Q: What does Boltzmann equation in the hybrid HSE06 give for MgZr2O5 (Cmcm) (temperature: 300)?
A: The mean lattice thermal conductivity at 300 K by the Boltzmann equation in HSE06 is 9.40 W/(m K), the lattice thermal conductivity in its worst direction at 300 K by the Boltzmann equation in HSE06 is 8.00 W/(m K), the ratio of the best direction's lattice thermal conductivity to the worst's at 300 K by the Boltzmann equation in HSE06 is 1.27, the mean width of the phonons, as a share of their frequency, at 300 K by the Boltzmann equation in HSE06 is 2.68 % and the share of the lattice thermal conductivity that is tunnelling between modes at 300 K by the Boltzmann equation in HSE06 is 4.97 %.